{"compound": "zinc-blende FeN", "space_group": "F-43m", "system": "(110) surface, 7.5 Å film", "method": "GGA-PBE", "remark": "doubtful", "mean distance to the nearest neighbour [Å]": 1.799, "distance between the film's outermost nuclei [Å]": 6.151, "shortest distance between two atoms [Å]": 1.760}
{"compound": "Al2PAs(11-20) slab", "space_group": "No. 156", "system": "9.9 Å thick layer", "method": "GGA-PBEsol", "computed band gap [eV]": 1.6}
{"compound": "Mn2CoAu", "space_group": "No. 123", "method": "GGA-PBE", "remark": "not the ground state", "computed band gap [eV]": 0.0}
{"compound": "half-Heusler MnPtSb", "system": "point defect Ga_Sb, 1/8 substitution", "method": "GGA-PBEsol", "density of states within about 0.4 eV of the Fermi level [states/eV per atom]": 0.333, "net spin moment of the cell [μB]": 30.29, "largest spin moment on one atom [μB]": 3.792}